Calculated properties

- gaseous GaMe2(OMe), name: methoxodimethylgallium: binary-encounter-Bethe (BEB) theory on Hartree-Fock orbitals with an ωB97M-V threshold (remark: not checked against measurements) total electron-impact ionization cross section at 10 eV 0.0291 Å²
- a rearranged form of bare monoclinic ZrO2(001), after replacing 5.6 O per nm² by 2 Cl each, 1.07 nm² cell: r2SCAN+rVV10 (remark: a rebuilt layer, which a real surface needn't reach) shift of the vacuum level from the unmodified surface (against the potential deep in the slab) 0.84 eV
- cluster of 2 silver atoms on a silanized, (101)-oriented α-cristobalite SiO2 substrate with 2.4 trimethylsilyloxy and 2.4 OH groups per square nanometre, lowest form found, unreacted with the surface: rev-vdW-DF2 (remark: the same calculation in r2SCAN+rVV10 missed its lab check; an atom lies within the surface) binding energy per atom against isolated adatoms (positive if bound) 0.90 eV, energy to detach one atom as an isolated adatom 1.81 eV, energy per atom relative to the bulk metal 1.55 eV, binding energy per atom against free atoms (positive if bound) 1.21 eV
- F-terminated Ge(100)-(2×1) (one F per dimer atom), etch step (*Ge)GeF3 + H2O(g) → *GeH + GeF3(OH)(g) (H2O breaking the last Ge-Ge back bond; once the site has reacted with 2 F2), 1.28 nm² cell: RPBE//r2SCAN+rVV10 (remark: not checked against measurements) adsorption energy before reaction (negative if bound) -0.38 eV
- ZrC (#225), bound O–vacancy pair, with the vacancy on the C site,: RPBE on rescaled r2SCAN geometries (remark: not checked against measurements) log10 of the vacancies per host atom needed to trap half of the O (100 °C) -54.6, log10 of the vacancies per host atom needed to trap half of the O (400 °C) -29.7, log10 of the vacancies per host atom needed to trap half of the O (800 °C) -18.2
- [Sn(C2H9N2)(OH)(H2O)2]²⁺ complex in water, seesaw, singlet, ligand bound by 1 amine N, protonated at amine N; ligand, in any protonation state: ethylenediamine: B3LYP-D4/C-PCM with 12 explicit outer waters mean bond length from Sn to the ligand's amine N 2.355 Å, mean bond length from Sn to hydroxide 2.114 Å, mean bond length from Sn to water 2.539 Å, number of hydrogen bonds donated to the outer waters 7, number of hydrogen bonds accepted from the outer waters 2
- free-standing (001) slab of polar orthorhombic (Pca21) HfO2 with 6 cation layers, polar axis c, 1×2 cell, with 2 × (OH⁻ added on the positive face and H⁺ added on the negative face), doped with 1 N for O and 1 F for O per 52 Å² cell, dopants in the outermost cation layer at the polarization's positive face: one-shot HSE06 on r2SCAN+rVV10 orbitals and geometries (remark: not checked against measurements; includes a lasting rearrangement of the host; sensitive to the arrangement of H; the k-mesh can miss a band edge) electron affinity (polarization's positive face) 1.83 eV
- Fe_2 cluster on clean Si-Co-Si-trilayer-terminated CoSi2(111), lowest flat-lying form: r2SCAN+rVV10 shortest Fe-Fe distance within the cluster 2.41 Å, shortest distance to a surface Co atom 2.23 Å, net Bader charge on the cluster 0.59 e, net Hirshfeld spin moment on the cluster 5.7 μB, adhesion energy against the free cluster frozen in this shape (positive if bound) 7.63 eV
- reaction Ir(MeCp)(chd)* → Ir(chd)* + (MeCp)* on Ir(111) precovered with 5.6 CO per nm², 1.61 nm² cell, chd: 1,3-cyclohexadiene: optB88-vdW//rev-vdW-DF2 (remark: the same calculation in rev-vdW-DF2 missed its lab check on clean surfaces' barriers; the clean surface's value is doubtful; DFT didn't follow the whole path; it binds differently on the clean surface; the clean surface's cell may differ in width) energy of the transition state less that on the clean surface, both relative to the gas 0.42 eV
- the aqueous equilibrium [Bi(C2H5O7P2)(H2O)4] + H2O ⇌ [Bi(C2H5O7P2)(OH)(H2O)4]⁻ + H⁺, ligand, in any protonation state: 1-hydroxyethane-1,1-diphosphonate: PBE0-D3(BJ)/SMD//B3LYP-D4 with no outer waters and a literature proton hydration energy (remark: the same calculation in ωB97M-V/SMD missed its lab check; the method's mean absolute error on like measurements is 4.1 log units) pKa at 25 °C 6.4
- reaction Ru(PhEt)* → Ru* + PhEt* on Ru(10-15), PhEt: ethylbenzene: harmonic transition-state theory on optB88-vdW//rev-vdW-DF2 (remark: the same calculation in rev-vdW-DF2 missed its lab check on barriers; an adsorbate's ring lies on the surface, and has nearly left its metal; the barrier may be too low, as DFT didn't follow the whole path) log10 of the forward rate constant in s⁻¹ (200 °C) 3.4, log10 of the forward rate constant in s⁻¹ (300 °C) 5.0, log10 of the forward rate constant in s⁻¹ (400 °C) 6.2
- SiHCl3(ads) → SiHCl2(ads) + Cl(ads) on Si-terminated TaSi2(10-12), N(CH3)2-precovered at 3.9 nm⁻², 1.53 nm² cell: RPBE//rev-vdW-DF2 (remark: the barrier may be too low, as DFT didn't follow the whole path) energy of the transition state relative to the gas-phase reactant 1.95 eV